DFT results

## Si-OH/Ge-H-terminated Si$_{0.5}$Ge$_{0.5}$(100), every dimer having OH on its Si and H on its Ge, on alternate sides of the row, MoO2Cl2 adsorbed on a full inhibitor layer of (dimethylamino)trimethylsilane (bound by SiMe3(NMe2) + H* → SiC3H9* + C2H7N; 3.3 per nm²), less one molecule per cell,, 1.22 nm² cell, gas at 10 Pa
transition-state theory on rev-vdW-DF2//r2SCAN+rVV10 results
remark: not checked against measurements; one random arrangement of the alloy; with estimated vibrations
log10 θ$_{mol}$,eq (fractional, non-reactive) at 400 °C: -8.9

## (0001) facet of hexagonal La$_{2}$O$_{3}$ bearing 10.0 hydroxyl (OH) groups per square nanometer, reaction O-H* + Hf(NMe2)4 → O-Hf(NMe2)3* + HNMe2 (Hf(NMe2)4 = tetrakis(dimethylamido)hafnium) at a full inhibitor layer of butanethiol (bound by BuSH + OH* → C4H9S* + H2O; 5.8 per nm²), 1.20 nm² cell, gas at 10 Pa
transition-state theory on ωB97M-V//r2SCAN+rVV10 results
remark: not checked against measurements; from a constrained structure, not a true saddle; the final products' energy is unknown; the slab has a lower form; the surface has many forms, and lower ones may exist; with estimated vibrations
log10 of the net rate per site in s⁻¹ at 150 °C, for this reaction in the absence of competing ones: -127.9
log10 of the net rate per site in s⁻¹ at 250 °C, for this reaction in the absence of competing ones: -104.9
log10 of the net rate per site in s⁻¹ at 350 °C, for this reaction in the absence of competing ones: -89.4